Computed values

| Formula | Space group | Case | Theory | Result |
|---|---|---|---|---|
| cubic TiNb15 | Pm-3m, no. 221 | biaxially strained by +2.4% in the (110) plane | HSE06 | calculated band-gap energy 0.0 eV |
| tetragonal IrWO4 | I4_1md, no. 109 | uniaxial strain ε = -0.8% along [100] | PBEsol | electronic density of states near the Fermi level (within about 0.4 eV) 0.462 states/eV per atom; elastic strain energy 0.763 meV atom⁻¹; uniaxial stress (tension positive) -2.476 GPa |
| monoclinic C4H4N8O2 | P2_1/c, no. 14 | at a pressure of 4.5 GPa | HSE06+D3(BJ) | calculated minimum direct band gap 3.419 eV |
| tetragonal YRh2B2C | I4/mmm, no. 139 | at a pressure of 20 GPa | HSE06 | electronic density of states near the Fermi level (within about 0.2 eV) 0.206 states/eV per atom |
| tetragonal U2O2Te | I4/mmm, no. 139 | - | PBEsol | magnetization M 1.2 Bohr magnetons per atom |
| trigonal Hf3Co3Cu4 | P3m1, no. 156 | - | PBEsol | mass density 11.33 g/cm³; average nearest-neighbor distance 2.577 Å; length of lattice vector a 2.755 Å; lattice constant c 21.56 Å; average nearest-neighbor distance at the 12-coordinate Hf site 2.789 Å |
| PtV2Se6 | C2/m | spins alternating (010) planes | rev-vdW-DF2 | mean atomic volume 20 Å3/atom |
| trigonal Zr3TiC2Ge2 | P3m1, no. 156 | - | r²SCAN | mean atomic volume 16 Å3/atom |
| monoclinic lead sulfite | P2_1/m, no. 11 | - | PBEsol | me* 0.68 m_e |
| monoclinic nickel pyrovanadate | C2/c, no. 15 | with the lattice vectors of Zn2V2O7 | r²SCAN | maximum atom-resolved spin moment 1.645 μ_B |
| Cd3Sn2Se2Te3 | C2/m | +1.5% biaxial strain in the (001) plane | r²SCAN | d_max from Cd to its first coordination shell 3.156 Å; lattice strain perpendicular to the (001) planes -1.195 % |
| LiCdBr3 | C2/m | - | HSE06+D3(BJ) | calculated minimum direct band gap 4.056 eV |